Computed values

Task: estimate the optB88-vdW//rev-vdW-DF2 result for the reaction H2O* → OH* + H* on Si-terminated PtSi(011) (axes b < a < c) precovered with 15.8 Si per nm² (1.58 nm² cell) (remark: not checked against measurements; the surface itself rearranges; the layer rearranges into a lower form than its reference; an adsorbed state may be short-lived; the search may have missed a lower arrangement of the layer).
Answer: reaction energy (each species adsorbed separately) -1.96 eV

Q: What does GGA-PBEsol give for perovskite BaTiO$_3$ with 4 Ba replaced by Bi and 4 Ti by Sc in a supercell of 8 formula units (single SQS, unstressed, space group Cc (No. 9), a ≤ b ≤ c (pseudocubic), single-domain, T = 0 K, strain held fixed) (remark: the same calculation in r2SCAN+rVV10 missed its lab check; the cell is polar, so this may be a frozen ferroelectric's response)?
A: The lowest principal static permittivity is 20.9, the middle principal static permittivity is 48.1 and the highest principal static permittivity is 54.6.

Q: What does harmonic transition-state theory on rev-vdW-DF2 give for the reaction AlH3(N(CH3)3)* → AlH2(N(CH3)3)* + H* on Al-terminated Al3Ti(110) precovered with 17.9 Ti per nm² (slab cell with a surface area of 1.4 nm²) (remark: this method missed its lab check on clean surfaces' barriers; the surface itself rearranges; the program warned about an electronic state; may be too fast, as any rise to the separated fragments isn't counted)?
A: The log10 of the reaction probability per collision from the gas (300 °C) is 0.0.

Task: estimate the r2SCAN-D4//ωB97X-D3(BJ) result for the gas-phase ion-pair formation e⁻ + NbF5(SMe2) → NbF4(SMe2)⁺ + F⁻ + e⁻ (remark: not checked against measurements).
Answer: thermochemical threshold energy at 0 K 9.09 eV

Q: What does r2SCAN+rVV10//rev-vdW-DF2 give for SiCl$_4$* → SiCl$_3$* + Cl* on the Ni-terminated (100) surface of δ-Ni$_2$Si (b < a < c setting) with 2.9 PF$_3$/nm² preadsorbed (slab cell with a surface area of 1.05 nm²) (remark: the same calculation in rev-vdW-DF2 missed its lab check on clean surfaces' barriers; the layer rearranges into a higher form than its reference, and a lower one may exist; any barrier to entering the layer is left out; the saddle is mainly another motion than the bond's breaking)?
A: The energy of the transition state relative to the gas-phase reactant is -0.24 eV.

Task: estimate the harmonic transition-state theory on rev-vdW-DF2 result for the reaction Mo(PhEt)2* → Mo(PhEt)* + PhEt* on Mo(110) precovered with 9.1 O per nm² (1.75 nm² cell, PhEt: ethylbenzene) (remark: this method missed its lab check on clean surfaces' barriers; includes a transfer of charge that depends on the cell, and is probably overstated; the path may rise further; only an estimate, as no saddle converged; may be too fast, as any rise to the separated fragments isn't counted).
Answer: log10 of the forward rate constant in s⁻¹ (200 °C) 4.4, log10 of the forward rate constant in s⁻¹ (300 °C) 5.8 and log10 of the forward rate constant in s⁻¹ (400 °C) 6.9

Q: What does HSE give for Y adatom on a freestanding 1T-phase PtSe$_2$ monolayer?
A: The most stable charge with Fermi level in mid gap is 0.00 e, the highest stable charge is 1 e and the lowest stable charge is -1 e.

Q: What does ωB97M-V without VV10//ωB97X-D3(BJ) give for gaseous Pt(CO)3(SMe2) (name: tricarbonyl(dimethyl sulfide)platinum)?
A: The dipole moment is 4.29 D.

Q: What does HSE give for Nb substituting for Zr adjacent to Sc substituting for Zr in monoclinic ZrO$_2$ (charge -1, spin 1/2, about C1 symmetry, nucleus: O with 1 Nb at 2.13 Å and 3 Zr at 2.16 to 2.28 Å, 2.13 Å from the atom with the most spin)?
A: The isotropic ¹⁷O hyperfine coupling a is 1.61 MHz, the axial ¹⁷O hyperfine coupling b (A∥ = a + 2b) is -2.54 MHz, the net spin on the atom (in its Voronoi cell) is 0.023 electrons and the net p spin on the atom (in its PAW sphere) is 0.001 electrons.

Q: What does ωB97M-V/SMD//B3LYP-D4 give for the first intermediate in the aqueous cleavage of the Al-N bond of Al(OH)2(H2O)-NHAl(OH)2(H2O) (a cluster model of AlN) by HF2⁻ with NH4⁺ (3 further explicit waters, etchant at 1 mol/L, its parts already together, a path on which the metal first binds the new group; at this point: with the bond whole and a new group other than water on the metal)?
A: The Al-N Wiberg bond order (bond to the leaving group) is 0.40.

Q: What does PBEsol on HSE06 geometries give for Mg on Si's site next to P on C's site in 4H-SiC (P63mc) (4H polytype, charge +1, spin 1, on the quasi-cubic site of C and the quasi-cubic site of Si, about Cs symmetry, nucleus: Si with 4 C at 1.85 to 1.88 Å, 1.85 Å from the atom with the most spin, mean of 2 alike, the lower in isotropic coupling's size of 2 such)?
A: The net spin on the atom (in its Voronoi cell) is 0.005 electrons.

Q: What does r²SCAN give for interstitial W in baddeleyite-type HfO$_2$ (total spin moment of 0 μB in the +4 charge state and 1 μB in the +3 charge state) (remark: the spin is unsure; a lower electronic state was found; the host also self-traps holes; such energies were too low in their lab check)?
A: The vertical emission energy if radiative (hole capture at charge +3) is 0.70 eV and the vertical photoionization energy (hole release from charge +4) is 2.56 eV.

Q: What does r²SCAN give for a Ga atom (bonded to 4 O; 2.99 Å from the defect) at interstitial H (charge -1; as a hydroxyl; nearest metals Ga at 2.4 Å, Zn at 2.5 Å, In at 2.6 Å, Zn at 2.8 Å and Zn at 2.8 Å) in amorphous In-Ga-Zn oxide (In:Ga:Zn = 1:3:2) (remark: such values missed their lab check; a learned potential made the glass; metals trap two of the electrons, and in HSE06 such forms are almost never as stable as charge +1)?
A: The quadrupole coupling C_Q of ⁷¹Ga is 18.4 MHz and the field-gradient asymmetry η is 0.45.

Q: What does RPBE//rev-vdW-DF2 give for the dissociation of adsorbed Al(CH$_3$)$_3$ into adsorbed Al(CH$_3$)$_2$ and CH$_3$ on I-precovered, Al-terminated θ-CuAl$_2$(001) (6.8 I/nm²) (slab cell with a surface area of 1.46 nm²) (remark: the surface itself rearranges; the layer rearranges into a higher form than its reference, and a lower one may exist; only an estimate, as no saddle converged; it binds differently on the clean surface)?
A: The energy of the transition state less that on the clean surface, both relative to the gas is 1.31 eV.

Q: What does optB88-vdW//rev-vdW-DF2 give for *AlH(CH$_3$)Cl → *AlH(CH$_3$) + *Cl on Ni$_2$Al$_3$(10$\bar{1}$1) (Al-terminated) (remark: the same calculation in rev-vdW-DF2 missed its lab check; an earlier saddle may be higher)?
A: The activation barrier from the adsorbed reactant is 0.28 eV and the energy of the transition state relative to the gas-phase reactant is -2.07 eV.

Task: estimate the BEEF-vdW on rev-vdW-DF2 geometries result for an ordered monolayer of the phosphonic acid C7H9O3P (R-PO(OH)2 → RPO3H* + ½ H2, R = benzyl) on clean Rh(111) (remark: not checked against measurements; a small difference, which magnifies errors).
Answer: reaction energy per added molecule (on going from 3.22 to 4.02 per nm², negative if favourable) -0.6 eV and reaction energy per added molecule (on going from 4.02 to 4.60 per nm², negative if favourable) 1.4 eV

Q: What does HSE give for N interstitial near the amorphous Al$_2$O$_3$/amorphous InGa$_3$Zn$_2$O$_8$ interface (0.7 Å into the amorphous InGa3Zn2O8 from interface 2, bonded to 1 In + 2 O at charge +3, bonded to 1 Ga + 1 O + 2 Zn at charge -1) (remark: one site in one model; the glass itself may hold the carrier; includes a wider rearrangement of the stack; this method missed its lab check; includes rebonding)?
A: The vertical level above valence band of amorphous InGa3Zn2O8 (charge 0 to +1) is 0.61 eV, the relaxation energy after the vertical transition (charge 0 to +1) is 1.74 eV and the mass-weighted displacement ΔQ between the charge states (+1/0) is 12.0 amu^½ Å.

Q: What does DD-PBE0 give for a molecule of H$_2$ occupying an interstice of the amorphous InGaZnO$_4$ network (mean over sites beside voids) (remark: a learned potential made the glass; not checked against measurements)?
A: The lowest single-hop barrier (charge 0, H2 moves to another place) is 0.79 eV.

Q: What does r²SCAN give for an O atom (bonded to 3 Ga; to 1 In and 3 Ga without the defect; 3.65 Å from the defect) at an O vacancy (charge +2; the missing O was bonded to 3 Ga; nearest metals Ga at 1.4 Å, Ga at 2.2 Å, Ga at 2.4 Å, Ga at 3.4 Å and Ga at 3.5 Å) in amorphous In-Ga oxide (In:Ga = 1:5) (remark: not checked against measurements; a learned potential made the glass; the structure isn't a minimum in HSE06; includes a lasting rearrangement of the glass; without the cell's charged background, about 0.2 eV higher per unit of positive charge; with the core hole its sign may differ)?
A: The initial-state O 1s binding-energy shift (relative to its element's mean in the defect-free film) is -0.32 eV and the initial-state O 1s binding-energy shift (relative to the same atom without the defect) is -0.44 eV.

Q: What does PBEsol on HSE06 geometries give for Mg on B's site next to Mg on B's site in BN (F-43m) (charge -1, spin 1/2, about C2v symmetry, nucleus: B with 4 N at 1.46 to 1.60 Å, 1.46 Å from the atom with the most spin, mean of 2 alike)?
A: The isotropic ¹¹B hyperfine coupling a is -10.7 MHz, the axial ¹¹B hyperfine coupling b (A∥ = a + 2b) is 1.51 MHz and the net spin on the atom (in its Voronoi cell) is 0.000 electrons.

Q: What does ωB97M-V/C-PCM//B3LYP-D4 give for the cleavage of the Zn–O bond in the Zn(OH)(H$_2$O)$_2$–OGa(OH)$_2$(H$_2$O) cluster (a model of In, Ga, Zn or Sn oxide, e.g. IGZO or ITO) by aqueous HF$_2$⁻ (+3 explicit H₂O, c(etchant) = 1 mol/L, metal first coordinates the entering group, alternative to the most favorable path found) (remark: this method missed its lab check; the metal has fewer neighbors than in many solids, so may react far more easily than its film; the metal may hold too few waters; ωB97M-V's barriers on metals are below measured ones; forms with a further bridge, which can be much lower, were left out)?
A: The Gibbs energy barrier at 25 °C (largest rise from the reactants or any minimum reached first) is 27.6 kJ/mol.

Q: What does GGA-PBEsol give for Cu (fcc) sigma-3 (112)[1$\bar{1}$0] symmetric tilt grain boundary containing Ga (one impurity atom per 0.63 nm²) (remark: only its sign in r2SCAN was checked against measurements)?
A: The Rice-Wang change in the work of separation per solute atom (negative if embrittling) (solute left where the cleavage finds it) is -0.38 eV.

Q: What does ωB97M-V/C-PCM//B3LYP-D4 give for water-induced Si–O bond scission in aqueous Si(OH)$_2$F-OSi(OH)$_3$ (a molecular model of SiO$_2$) (4 additional explicit water molecules, pure water, associative mechanism) (remark: this method missed its lab check)?
A: The Gibbs energy of the reactant complex relative to the separated reactants (25 °C) is 4.4 kJ/mol, the Gibbs energy of the first transition state relative to the separated reactants (Si-O forms, 25 °C) is 34.8 kJ/mol, the Gibbs energy of the first intermediate relative to the separated reactants (adduct, 25 °C) is 37.0 kJ/mol, the Gibbs energy of the second transition state relative to the separated reactants (H transfer, 25 °C) is 52.3 kJ/mol, the Gibbs energy of the second intermediate relative to the separated reactants (adduct, 25 °C) is 49.5 kJ/mol and the Gibbs energy of the third transition state relative to the separated reactants (H transfer, 25 °C) is 56.9 kJ/mol.

Q: What does LAK on r2SCAN geometries give for an O atom (bonded to 1 In and 3 Zn; 3.04 Å from the defect) at an O vacancy with one H 3.0 Å away (charge -1; as H on metal; the missing O was bonded to 1 In and 3 Zn; the metals nearest to the vacant site are Zn at 1.4 Å, Zn at 1.5 Å, In at 2.1 Å, Zn at 2.5 Å and Zn at 3.2 Å) in amorphous In-Zn oxide (In:Zn = 1:3) (remark: such values missed their lab check; a learned potential made the glass; it may ionize in a larger cell; metals trap two of the electrons, and in HSE06 such forms are almost never as stable as charge +1)?
A: The quadrupole coupling C_Q of ¹⁷O is 3.99 MHz.